First-principles data

Formula; Symmetry; System; Functional; Remark; Result
anatase TiO2 with 2 Sc for Ti and 2 Ta for Ti in 8 formula units; -; lowest arrangement found, stress-free, space group P-1, the ideal anatase cell's axes a ≤ b, single domain at 0 K and fixed strain; DFT-LDA; the same calculation in r2SCAN+rVV10 missed its lab check; "b-axis relative permittivity between −1 and +1 MV/cm 46.5; induced polarisation along the b axis at 1 MV/cm 4.03 μC cm⁻²; b-axis energy storage density (ESD) at 1 MV/cm 1.99 J/cm³"
HfOF2 in amorphous form; -; reaction HfCl2* + 2 F* → Hf vacancy + HfF2Cl2(g) at a top Hf atom (originally bonded to 6 F), simulation cell with a 1.39 nm² cross-section parallel to the surface; rev-vdW-DF2//r2SCAN+rVV10; "not checked against measurements; one site of one small amorphous model"; etch product desorption energy 2.15 eV
breakup of the free negative ion SOI2⁻ into SI2 and O⁻ fragments; -; -; ωB97M-V//ωB97X-D3(BJ); not checked against measurements; ΔE of dissociation at 0 K 5.13 eV
Ir; Fm-3m; one chlorine atom captured by a single vacancy, Cl coordinated by 9 Ir; RPBE on rescaled r2SCAN geometries; "not checked against measurements; the small cell strains the interstitial, raising its energy"; "ZPE-uncorrected E_bind(Cl_i–vacancy) with attraction taken as positive 5.21 eV; Cl–vacancy binding energy (relative to interstitial Cl, positive for attraction, with r2SCAN ZPE correction) 5.26 eV"
F in place of one Si atom 3.8 Å below the Co/Si-terminated CoSi2(110) surface; -; -; rev-vdW-DF2; this method missed its lab check on pure metals; substitution energy of F for Si (F referenced to gas-phase HF minus ½ H2, Si to solid Si) 2.82 eV
wurtzite-phase ZnO with an uncompensated oxygen vacancy concentration of 2.08% of O sites; -; free of stress, Zn48O47 per cell, easiest unconstrained route found for 180° polarization switching in 48 formula units; DFT (PBEsol); not checked against measurements; polarization switching barrier 57.0 meV per formula unit
dissociative electron ionisation of an isolated WF2Cl4 molecule giving neutral WFCl4, F⁺ and 2 outgoing electrons; -; -; r2SCAN-D4//ωB97X-D3(BJ); not checked against measurements; reaction threshold energy from thermochemistry at 0 K 21.83 eV
zinc-blende GaAs; F-43m; Cd on Ga's site, charge -1, no free-carrier scattering, 1e20 defects/cm³; HSE06 (partly with r2SCAN force constants) + T-matrix and Boltzmann transport; "the same calculation in r2SCAN missed its lab check on dopants that give free carriers; the defect's scattering is probably a little low"; "lattice thermal conductivity at 300 K with a boundary scattering length of 20 nm 5.89 W/m·K; lattice thermal conductivity at 300 K with a boundary scattering length of 100 nm 11.7 W/m·K; lattice thermal conductivity at 300 K with a boundary scattering length of 1000 nm 20.2 W/m·K"
NH3 adsorbed on hydroxylated wurtzite ZnO(0001), with 5.6 bridging OH per nm²; -; coverage 0.92 per nm², intact; r2SCAN+rVV10; "the slab has an unscreened polarization field; a bond of the surface opens"; "minimum N-Zn distance between adsorbate N and surface Zn 2.03 angstrom; shortest N-H···O hydrogen bond length, from adsorbate H to acceptor O 1.84 angstrom; maximum change in N–H bond length upon adsorption 0.025 angstrom"
amorphous HfSiO4 network; -; one Ne atom, TS at one cell's bottleneck, 3 Hf/2 Si/5 O ring, center 2.01 Å from nearest undisplaced glass atom, min. contact Ne–O 2.39 Å; r2SCAN+rVV10; a learned potential made the glass; "q_Bader(Ne) -0.05 e; largest atomic displacement u_max (glass atoms only) 0.39 angstrom; strain energy stored in the glass 0.30 eV"
low-density a-InGaZnO4 (ρ = 5.24 g/cm³); -; "O atom (bonded to 2 In and 1 Zn; to 3 In and 1 Zn without the defect; 2.68 Å from the defect) at interstitial H (charge -1; as H on metal; nearest metals In at 1.8 Å, In at 1.9 Å, Zn at 2.8 Å, Zn at 3.0 Å and Zn at 3.3 Å)"; HSE06 on r2SCAN geometries; "such values missed their lab check; a learned potential made the glass; usually not the lowest form at this charge; includes a lasting rearrangement of the glass"; nuclear quadrupole coupling constant C_Q of ¹⁷O 3.10 MHz
amorphous HfO2 surface bearing 6.7 OH groups per nm²; -; "reaction Ru(tmm)(CO)3 → Ru(tmm)(CO)2* + CO (Ru(tmm)(CO)3 = tricarbonyl(trimethylenemethane)ruthenium) at a full inhibitor layer of aniline (bound by aniline + OH* → C6H6N* + H2O; 4.2 per nm²), cell footprint 1.19 nm²"; optB88-vdW//r2SCAN+rVV10; "not checked against measurements; a surface atom is drawn up, over an unknown barrier; from a constrained structure, not a true saddle; one patch of a glass that a learned potential made"; "ΔE‡ relative to the separated reactants 2.71 eV; activation barrier relative to the adsorbed state 3.33 eV; shift of the transition-state energy by the inhibitor, inhibited less uninhibited surface, each at its best site 2.13 eV"
bare (110) face of tungsten; -; "reaction Ru(EtCp)2 → C14H17Ru* + H* (by C-H scission; Ru(EtCp)2 = bis(ethylcyclopentadienyl)ruthenium) at a full inhibitor layer of butylphosphonic acid (bound by BuPO3H2 → PC4H10O3* + ½ H2; 5.4 per nm²), lateral cell area 1.48 nm², under 10 Pa of gas"; transition-state theory on r2SCAN+rVV10; "not checked against measurements; a structure isn't fully relaxed; from a constrained structure, not a true saddle; the inhibitors move aside, over an unknown barrier; with estimated vibrations"; "activation energy for reaction out of the adsorbed state from the Arrhenius equation at 250 °C 5.81 eV; log10 of the pre-exponential factor for the reaction from the adsorbed state in s⁻¹ at 250 °C 12.6; lg(k/s⁻¹) for the reaction starting from the adsorbed state, 250 °C -43.4; log10 of the probability of reaction per gas-surface collision at 250 °C -57.0"
substitutional Hf on one Al site 5.3 Å below the Al-terminated Al3Ta(110) surface; -; -; RPBE on rescaled rev-vdW-DF2 geometries; the same calculation in rev-vdW-DF2 missed its lab check on pure metals; substitution energy of Hf for Al relative to bulk Hf and bulk Al 1.21 eV
gas-phase reaction Al(N(CH3)2)F2 → AlF2 + N(CH3)2; -; -; CCSD(T)//PBE0-D3(BJ); not checked against measurements; ΔHr(T = 298 K) 394.7 kJ/mol
one hafnium atom on free-standing monolayer 1H-MoS2 with one molybdenum vacancy; -; -; r2SCAN+rVV10; "not checked against measurements; the atom falls into the opening, which then holds it; leaving the opening costs more"; energy barrier for passing through the monolayer from the landing site 0.00 eV
adsorbate-free Mo (110) facet; -; Ru atom (bonded to 7 C, and to Mo of the surface) of intact adsorbed tricarbonyl(1,3-cyclohexadiene)ruthenium, surface coverage 0.89 nm⁻²; PBEsol ΔSCF on r2SCAN+rVV10 geometries; "its lab check passed, but had no case like this; its calibration, in a metal, may not carry over; less sure for a transition metal in a compound"; binding energy Eb of the ruthenium 3d5/2 level with respect to the Fermi energy after calibration to one experimental line 280.59 eV
Cu5Sn2S7; C2; r2SCAN structure, axes b < c < a; PBEsol + Boltzmann transport with a constant mean free path; the same calculation in r2SCAN missed its lab check; "apparent carrier concentration from the magnitude of the mean Hall coefficient at 295 K 0.563 ×10²² cm⁻³; Hall mobility per nm of mean free path at 295 K 3.08 cm² V⁻¹ s⁻¹"
gas-phase dissociation Co(CO)2(NO)(N2)⁻ (in loosely held pieces) → Co(CO)2(N2) + NO⁻; -; -; ωB97M-V//ωB97X-D3(BJ); "not checked against measurements; spin-contaminated"; ΔE of dissociation at 0 K 2.71 eV
unsupported ultrathin film of rutile-phase SnO2 (P42/mnm) consisting of 4 cation planes parallel to (110); -; 2×1 cell, with 2 × (O replaced by 2 F) on each face per 43 Å² cell; r2SCAN+rVV10; not checked against measurements; "mean cation q_Bader (cation layer 1 from the surface, two-face average) 2.64 e; mean cation q_Bader (cation layer 2 from the surface, two-face average) 2.60 e"
N + Sb system (two neutral atoms in free space); -; lowest electronic state found, unrestricted calculation; scalar-relativistic CCSD(T); unlike r2SCAN's; N↑ − N↓ at 1 Å separation 0.00
gaseous TiCl(OH); -; name: chloro(hydroxo)titanium; r2SCAN-D4//ωB97X-D3(BJ); not checked against measurements; "VIE 7.64 eV; adiabatic ionization potential 7.35 eV; E(neutral) − E(anion) with both at the neutral equilibrium geometry 0.64 eV; EA (adiabatic) 0.69 eV; vertical detachment energy of the anion 0.71 eV"
gaseous Li(NMe2); -; -; PBE0-D3(BJ); -; "dipole moment μ 5.70 D; energy of the highest occupied molecular orbital -4.13 eV; theoretical E_gap (HOMO-LUMO) 3.03 eV; vibrational zero-point energy 210.6 kJ/mol; S°(298 K) 293 J/(mol K); harmonic frequency of the strongest IR band 2879 cm^-1"
gas-phase dissociation BCl2(NHMe)⁻ → BCl2⁻ + NHMe; -; -; ωB97M-V//ωB97X-D3(BJ); "not checked against measurements; the ion is at best metastable; a dipole-bound anion wouldn't show in this basis"; ΔE of dissociation at 0 K 3.52 eV